DFT results

With HISS, we obtain for a near-interfacial H_i defect in the a-HfO2/single-layer WSe2 heterostructure (5.6 Å into the amorphous HfO2 from interface 2, bonded to 1 O at charge +1, bonded to 3 Hf at charge -1) (remark: one site in one model; the same calculation in HSE06 missed its lab check) an effective correlation energy U (negative for negative-U behavior), charge state 0 of -3.79 eV.
With HSE06, we obtain for a Hg_Ga center in wurtzite gallium nitride in P63mc (charge +1, spin 1, about Cs symmetry, nucleus: Ga with 4 N at 1.93 to 1.96 Å, 3.92 Å from the atom with the most spin, mean of 2 alike) (remark: the isotropic part lacks core polarization) an isotropic hf interaction constant a of ⁶⁹Ga of -18.0 MHz and an anisotropic part (A∥ − a_iso)/2 of the ⁶⁹Ga hyperfine interaction of 1.13 MHz.
With rev-vdW-DF2, we obtain for a substitutional hydrogen impurity on a host site 2.3 Å below the stepped (10-15) face of ruthenium (H sits at the side of the vacancy, whose formation is included) (remark: this method missed its lab check on pure metals; metastable, as the impurity lies lower away from the site) an E_sub(H_Ru), references ½ H2 gas and solid Ru of 1.99 eV and a segregation energy ΔE_seg referenced to a like site 3.9 Å beneath the surface (negative values favour this site) of -0.57 eV.
With rev-vdW-DF2, we obtain for WCl5* → WCl4* + Cl* on I-precovered, Si-terminated tetragonal WSi2(112) (5.6 I/nm²) (1.24 nm² cell) (remark: the layer has a lower arrangement that the search missed; the surface itself rearranges; the layer rearranges into a higher form than its reference, and a lower one may exist; may include a further rebuilding of the surface) a length of the breaking W-Cl bond in the transition state of 3.55 angstrom, a magnitude of the imaginary vibrational wavenumber at the saddle point, slab kept rigid of 18 1/cm, a transition-state net Bader charge of the adsorbate of -0.62 e and a ΔE_ZPE‡ for the forward reaction of 0.00 eV.
Calculations on the reaction Si3H8* → SiH3SiH2* + SiH3* on Ni/Si-terminated NiSi(111) precovered with 1.9 (EtCp) per nm² (1.54 nm² cell) with harmonic transition-state theory on RPBE//rev-vdW-DF2 (remark: the barrier may be too high, as the path starts above the reactants' lowest state; the saddle has no imaginary mode on a rigid slab; an earlier saddle may be higher) yield a log10 of the reverse rate constant in s⁻¹ at 300 °C, per site at unit coverages of -8.3 and a log10 of the reactive sticking coefficient at 300 °C, neglecting site blocking by the layer of -17.7.
With optB88-vdW//rev-vdW-DF2, we obtain for Al(C2H5)Cl2* dissociating to AlCl2* + C2H5* on Al/Cu-terminated η2 CuAl(001) in the b < c < a axis convention (remark: the same calculation in rev-vdW-DF2 missed its lab check) a transition-state energy relative to the adsorbed reactant of 0.62 eV and an ETS relative to the gas-phase reactant of -1.60 eV.
Calculations on the (Ti_Al–Mg_Al) defect complex in wurtzite aluminum nitride in P63mc (charge +1, spin 1/2, about Cs symmetry, nucleus: N with 4 Al at 1.89 to 1.90 Å, 2.9 Å from the atom with the most spin, mean of 2 alike) with r²SCAN on HSE06 geometries (remark: in a test radical the isotropic part was over 25% off the all-electron value) yield a ¹⁴N isotropic hyperfine coupling constant of 3.70 MHz and a ¹⁴N dipolar HFCC A_dip (A∥ = A_iso + 2A_dip) of 3.45 MHz.
With r²SCAN on HSE06 geometries, we obtain for the (Si_Zr–Ge_Zr) defect complex in monoclinic zirconia in P21/c (charge +1, spin 1/2, about C1 symmetry, nucleus: Zr with 7 O at 2.04 to 2.27 Å, 2.25 Å from the atom with the most spin) (remark: the isotropic part is numerically unsure by about 3 MHz; the isotropic part lacks core polarization; in a test radical the isotropic part was over 25% off the all-electron value) a ⁹¹Zr Fermi contact term A_iso of 5.74 MHz.
With r²SCAN molecular dynamics, we obtain for the recoil ejection of Cu from the surface of initially bare Cu(111), then modified (added F: 6.1 per nm²) (kick along the outward normal to the Cu atom, which has 9 Cu-Cu and 1 Cu-F bonds to the surface and lies 1.44 Å below the highest atom, 0.66 nm² cell at 0 K, one trajectory after a recoil of 5.739 eV) (remark: may be off, as the trajectory didn't conserve energy well) a potential energy change at 14.01 fs of 0.65 eV, a potential energy change at 25.89 fs of 0.97 eV, a potential energy change at 41.42 fs of 1.79 eV, a potential energy change at 58.59 fs of 2.91 eV, a potential energy change at 74.61 fs of 3.53 eV and a potential energy change at 97.49 fs of 3.94 eV.
With r²SCAN+rVV10, we obtain for La-substituted polar orthorhombic Hf0.5Zr0.5O2 with La on 12.5% of cation sites and 3.12% of the O sites vacant to compensate it (clamped to the polar phase's (111) plane at 0% biaxial strain, in its own lowest orientation, one quasi-random Hf14Zr14La4O62 cell) (remark: not checked against measurements) a min(apc, bpc, cpc) of 5.125 angstrom, a pseudocubic lattice parameter bpc, with apc ≤ bpc ≤ cpc of 5.171 angstrom and a longest pseudocubic lattice parameter of 5.274 angstrom.
With DD-r²SCAN, we obtain for the (Si_Ga–Fe_Ga) defect complex in beta-gallium oxide in C2/m (in its lowest form at each charge) (remark: the supercell may bias an open shell's anisotropy; not checked against measurements) a dE_f/dε for biaxial strain in the (001) plane, tension positive, q = 0 of -37 meV/% and a slope of defect formation energy vs. axial tensile strain, uniaxial stress in the [100] direction, q = 0 of -11 meV/%.
With r²SCAN on r²SCAN+rVV10 geometries, we obtain for 2H-MoTe2 (P63/mmc) with Br on 2.08% of the Te sites (5.4×10²⁰ cm⁻³) (bulk layered crystal, periodic array of neutral dopants, at the undoped r2SCAN+rVV10 lattice, site symmetry m, no spin-orbit coupling) (remark: not checked against measurements; another form is close in energy, and other methods may prefer it; one dopant per cell can't show mixed charge states) a number of delocalized host-band carriers per dopant atom of 0.00.
With PBEsol, we obtain for Zn/Zn(0001), single adatom at a B-type step (remark: the same calculation in r2SCAN+rVV10 missed its lab check on metal adatoms) an Ead at the lower side of the step edge (isolated-atom reference, negative = stable) of -1.226 eV.
Calculations on a Tc_Al center in alpha-alumina in R-3c (charge -1, spin 1/2, about C3 symmetry, nucleus: Al with 6 O at 1.87 to 1.98 Å, 2.65 Å from the atom with the most spin) with r²SCAN on HSE06 geometries yield an e²qQ/h of ²⁷Al of 2.29 MHz and a Voronoi atomic spin population ρ of 0.006 electrons.
Calculations on the gas-phase abstraction Cu(Me-amd) + OH → Cu(CH3NC(CH3)NCH2) + H2O (Me-amd: N,N'-dimethylacetamidinate) with ωB97X-D3(BJ) yield a Hirshfeld atomic charge of copper in product 1 of 0.34 e, a length of the new oxygen–hydrogen bond in the second reaction product of 0.96 angstrom, a Mayer bond order of the new O-H bond in the second product of 1.00 and a Hirshfeld (stockholder) charge on the second product's O atom of -0.33 e.
Calculations on an O atom (neighbours In at 2.08 Å (which has 5 O), In at 2.11 Å (5 O), In at 2.18 Å (6 O); 2.24 Å from the defect) at an O vacancy (charge +2; the missing O was bonded to 3 In; nearest metals In at 2.2 Å, In at 2.3 Å, In at 2.5 Å, In at 3.4 Å and In at 3.4 Å) in amorphous In-Ga-O with In:Ga = 2:1 with r2SCAN (remark: not checked against measurements; a learned potential made the glass; without the cell's charged background, about 0.2 eV higher per unit of positive charge; with the core hole its sign may differ) yield an initial-state oxygen 1s core-electron binding energy minus its mean value in the film without defects of 0.68 eV and an initial-state oxygen 1s core-electron binding energy minus that of the same atom without the defect of 0.63 eV.